DFT results

* strontium-doped HfO2 in the polar Pca2_1 phase, Sr on 3.12% of cation sites with compensating V_O on 1.56% of O sites, fully relaxed Hf31SrO63 supercell, one special quasi-random structure: DFT (r2SCAN) (remark: not checked against measurements) average high-frequency dielectric constant ε∞ 4.65
* monoclinic (P21/c) HfO2 with Sc on 6.25% of the cation sites and Ta on 6.25% of the cation sites, stress-free, one quasi-random Hf28Sc2Ta2O64 cell: DFT (r2SCAN) (remark: not checked against measurements) average high-frequency dielectric constant ε∞ 4.61
* charge-compensated Cd-doped tetragonal ZrO2 (P42/nmc) with Cd on 3.12% of cation sites and vacancies on 1.56% of O sites, fully relaxed Zr31CdO63 supercell, one special quasi-random structure: DFT-LDA (remark: not checked against measurements) average high-frequency dielectric constant ε∞ 5.56
* monoclinic Hf0.5Zr0.5O2, space group P21/c, with Y on 12.5% and W on 6.25% of cation sites, fully relaxed Hf13Zr13Y4W2O64 supercell, one special quasi-random structure: r2SCAN+rVV10 (remark: not checked against measurements) average high-frequency dielectric constant ε∞ 4.79
* charge-compensated Sr-doped tetragonal ZrO2 (P42/nmc) with Sr on 3.12% of cation sites and vacancies on 1.56% of O sites, Zr31SrO63 SQS supercell, one configuration, matched to the polar phase's (111) plane at +2% biaxial strain, own lowest-energy orientation: DFT (r2SCAN) (remark: not checked against measurements; the tetragonal cell is distorted, and is tetragonal only on average) average high-frequency dielectric constant ε∞ 4.97
* charge-compensated Al-doped tetragonal Hf0.5Zr0.5O2 (P42/nmc) with Al on 6.25% of cation sites and vacancies on 1.56% of O sites, Hf15Zr15Al2O63 SQS supercell, one configuration, matched to the polar phase's (001) plane at +1% biaxial strain, own lowest-energy orientation: r2SCAN+rVV10 (remark: not checked against measurements; the tetragonal cell is distorted, and is tetragonal only on average) average high-frequency dielectric constant ε∞ 4.71
* Hf0.5Zr0.5O2:(Al,Ta) in the polar Pca2₁ phase, on 6.25% and 6.25% of cation sites respectively, fully relaxed Hf14Zr14Al2Ta2O64 supercell, one special quasi-random structure: DFT-LDA (remark: not checked against measurements) average high-frequency dielectric constant ε∞ 5.30
* m-HfO2 (space group P21/c) with substitutional Nb at 6.25% of cation sites and N at 3.12% of anion sites, fully relaxed Hf30Nb2O62N2 supercell, one special quasi-random structure: r2SCAN+rVV10 (remark: not checked against measurements) average high-frequency dielectric constant ε∞ 4.80
* Al,Sc-codoped polar orthorhombic (Pca2_1) ZrO2 with Al on 6.25% and Sc on 6.25% of the cation sites and compensating vacancies on 3.12% of the O sites, fully relaxed Zr28Al2Sc2O62 supercell, one special quasi-random structure: DFT (r2SCAN) (remark: not checked against measurements; the polar phase is strongly distorted; a more distorted form of the stress-free polar phase is lower) average high-frequency dielectric constant ε∞ 4.84
* ytterbium-doped ZrO2 in the polar Pca2_1 phase, Yb on 6.25% of cation sites with compensating V_O on 1.56% of O sites, fully relaxed Zr30Yb2O63 supercell, one special quasi-random structure: hybrid DFT (HSE06) (remark: not checked against measurements) average high-frequency dielectric constant ε∞ 4.61
* monoclinic (P21/c) Hf0.5Zr0.5O2 with Al on 12.5% of the cation sites, Si on 6.25% of the cation sites and compensating vacancies on 3.12% of the O sites, stress-free, one quasi-random Hf13Zr13Al4Si2O62 cell: DFT (PBEsol) (remark: not checked against measurements) average high-frequency dielectric constant ε∞ 4.73
* polar orthorhombic (Pca21) ZrO2 with S on 3.12% of the anion sites, stress-free, Zr32O62S2 cell: hybrid DFT (HSE06) (remark: not checked against measurements) average high-frequency dielectric constant ε∞ 4.89
* tetragonal (P42/nmc) ZrO2 with Si on 12.5% of the cation sites, with the dopants filling adjacent cation planes in turn, normal to the polar phase's a axis, stress-free, Zr28Si4O64 cell: DFT (PBEsol) (remark: not checked against measurements; the tetragonal cell is distorted, and is tetragonal only on average) average high-frequency dielectric constant ε∞ 5.28
* zinc-doped ZrO2 in the polar Pca2_1 phase, Zn on 6.25% of cation sites with compensating V_O on 3.12% of O sites, fully relaxed Zr30Zn2O62 supercell, one special quasi-random structure: DFT (r2SCAN) (remark: not checked against measurements) average high-frequency dielectric constant ε∞ 4.93
* chromium-doped HfO2 in the polar Pca2_1 phase, Cr on 6.25% of cation sites with compensating V_O on 1.56% of O sites, fully relaxed Hf30Cr2O63 supercell, one special quasi-random structure: r2SCAN+rVV10 (remark: not checked against measurements) average high-frequency dielectric constant ε∞ 4.78
* monoclinic ZrO2, space group P21/c, with Gd on 3.12% and Nb on 3.12% of cation sites, fully relaxed Zr30GdNbO64 supercell, one special quasi-random structure: r2SCAN+rVV10 (remark: not checked against measurements) average high-frequency dielectric constant ε∞ 4.93